DFT results

crystal & symmetry & method & result \\
\hline
rhodonite (MnSiO3) & P-1 & r2SCAN+U & electrons per atom (filled shells, Mn 3d) 5.2; band centre from the valence band top (filled shells, Mn 3d) -2.27 eV; electrons per atom (filled shells, Si 3p) 0.9; band centre from the valence band top (filled shells, Si 3p) -5.80 eV; electrons per atom (filled shells, O 2p) 5.2; band centre from the valence band top (filled shells, O 2p) -4.13 eV \\
SrYAl$_3$O$_7$ & Cmm2 & DFT (r2SCAN) & electrons per atom (filled shells, Y 4d) 1.1; band centre from the valence band top (filled shells, Y 4d) -2.17 eV; electrons per atom (filled shells, Al 3p) 0.7; band centre from the valence band top (filled shells, Al 3p) -2.89 eV; electrons per atom (filled shells, O 2p) 5.2; band centre from the valence band top (filled shells, O 2p) -1.83 eV \\
VW4Mo3 & Immm & DFT (r2SCAN) & electrons per atom (filled shells, V 3d) 3.8; band centre from the Fermi level (filled shells, V 3d) -1.95 eV; electrons per atom (filled shells, W 5d) 4.9; band centre from the Fermi level (filled shells, W 5d) -2.96 eV; electrons per atom (filled shells, Mo 4d) 5.2; band centre from the Fermi level (filled shells, Mo 4d) -2.89 eV \\
Ta2NbSe6 & C2/m & r2SCAN+rVV10 & electrons per atom (filled shells, Ta 5d) 3.8; electrons per atom (filled shells, Nb 4d) 4.2; band centre from the Fermi level (filled shells, Nb 4d) -2.90 eV; electrons per atom (filled shells, Se 4p) 4.3; band centre from the Fermi level (filled shells, Se 4p) -3.39 eV \\
Pd$_6$AlSn & P4/mmm & DFT (r2SCAN) & electrons per atom (filled shells, Sn 5p) 2.4; band centre from the Fermi level (filled shells, Sn 5p) -4.21 eV \\
LaNp$_2$O$_6$ & P$\bar{1}$ & r2SCAN+U & electrons per atom (filled shells, La 5d) 1.1; band centre from the valence band top (filled shells, La 5d) -3.53 eV; electrons per atom (filled shells, La 4f) 0.2; band centre from the valence band top (filled shells, La 4f) -2.42 eV; electrons per atom (filled shells, Np 6d) 1.4; band centre from the valence band top (filled shells, Np 6d) -4.23 eV \\
SrCr$_2$SnO$_6$ & R3 & r2SCAN+U & electrons per atom (filled shells, O 2p) 5.1; band centre from the valence band top (filled shells, O 2p) -3.20 eV \\
Pb2Mg(BO3)2 & C2/m & DFT (r2SCAN) & electrons per atom (filled shells, Pb 6s) 1.9; band centre from the valence band top (filled shells, Pb 6s) -5.61 eV; electrons per atom (filled shells, Pb 6p) 0.9; band centre from the valence band top (filled shells, Pb 6p) -3.41 eV; electrons per atom (filled shells, B 2p) 1.0; band centre from the valence band top (filled shells, B 2p) -4.78 eV \\
Ba$_3$SrAs$_3$ & P2$_1$3 & r2SCAN+rVV10 & electrons per atom (filled shells, Ba 5p) 6.0; band centre from the Fermi level (filled shells, Ba 5p) -12.81 eV; electrons per atom (filled shells, As 4s) 1.8; band centre from the Fermi level (filled shells, As 4s) -8.83 eV; electrons per atom (filled shells, As 4p) 4.8; band centre from the Fermi level (filled shells, As 4p) -0.79 eV \\
La$_4$Si$_7$ & C2/m & DFT (r2SCAN) & electrons per atom (filled shells, La 5d) 2.2; band centre from the Fermi level (filled shells, La 5d) -2.60 eV; electrons per atom (filled shells, La 4f) 0.2; band centre from the Fermi level (filled shells, La 4f) -1.77 eV; electrons per atom (filled shells, Si 3p) 2.8; band centre from the Fermi level (filled shells, Si 3p) -3.51 eV \\
Co$_7$Ga & Fm$\bar{3}$m & DFT (r2SCAN) & electrons per atom (filled shells, Co 3d) 7.8; band centre from the Fermi level (filled shells, Co 3d) -2.70 eV; electrons per atom (filled shells, Ga 4s) 1.3; band centre from the Fermi level (filled shells, Ga 4s) -8.10 eV; electrons per atom (filled shells, Ga 4p) 2.8; band centre from the Fermi level (filled shells, Ga 4p) -4.63 eV \\
YAgSn3 & Pbcm & DFT (r2SCAN) & electrons per atom (filled shells, Y 4d) 2.3; band centre from the Fermi level (filled shells, Y 4d) -2.15 eV; electrons per atom (filled shells, Ag 4d) 9.8; band centre from the Fermi level (filled shells, Ag 4d) -5.29 eV; electrons per atom (filled shells, Sn 5s) 1.5; band centre from the Fermi level (filled shells, Sn 5s) -7.14 eV \\